LiTaIrAl(110) (No. 216), d_slab = 10.8 Å by vdW-DF-C09 (remark: doubtful: it includes the strain energy of another functional's geometry) => surface energy per unit area 2.74 J m-2
Ag4Al3(010) (No. 8), d_slab = 4.4 Å by r²SCAN => surface energy per unit area 1.05 J m-2
silver metagermanate(100) (No. 36), d_slab = 4.8 Å by GGA-PBEsol => surface energy per unit area 0.27 J m-2
Nb4RhPt3 (P4/mmm), (110) surface, 5.9 Å film by r2SCAN+SOC (remark: doubtful: it includes the strain energy of another functional's geometry) => surface energy per unit area 2.50 J m-2